interstitial H in amorphous In2O3, 180-atom sample no. 2, Fermi level at the conduction band minimum, against ½H2; r2SCAN meta-GGA (remark: a learned potential made the glass; not checked against measurements); E_f at the most stable site (q = +1): -1.94 eV; formation energy of the charge -1 defect at its most stable site, with only hydrides counted in the -1 state: 1.17 eV
aqueous conversion of [TiO(C7H3NO4)(H2O)3] (pentagonal bipyramidal, singlet, ligand bound by 2 carboxyl O and 1 ring N) to [Ti(C7H3NO4)(OH)2] (trigonal bipyramidal, singlet, ligand bound by 2 carboxyl O and 1 ring N), balanced by liquid water; ligand, in any protonation state: dipicolinate; ωB97M-V/SMD//B3LYP-D4 with no outer waters (remark: not checked against measurements); ΔG° at 25 °C: 7.0 kJ mol⁻¹
α-quartz SiO2(0001) with 9.7 geminal silanols per nm², Cl atom (bonded to Al; accepting an H bond from O) of intact adsorbed AlMe2Cl, coverage 0.70 per nm²; r²SCAN on r²SCAN+rVV10 geometries; ground-state partial charge on Cl from Bader analysis: -0.81 e; Bader charge on Cl in the core-hole state, including the charge of the hole: 0.00 e; core-hole-induced increase in the adsorbate's Bader electron count (overestimates CT): 0.10
monoclinic O2Zr (No. 14), Cu_Zr defect; r2SCAN meta-GGA (remark: the spin is unsure); μ_Cu in the PAW sphere at defect charge state q = -2: 0.65 μ_B